First-principles data

first activated complex in the rupture of the Ge-Si bond of the SiGe model cluster GeH2(SiH3)-SiH3 by the F⁻ anion in aqueous medium, 4 further explicit waters, etchant at 1 mol/L, direct path with no adduct; at this point: Ge-F forms, Ge-O forms and Ge-Si breaks / ωB97M-V/SMD//B3LYP-D4 / intrinsic atomic orbital charge on the central Ge: 0.68 e / intrinsic atomic orbital charge on the leaving Si: -0.28 e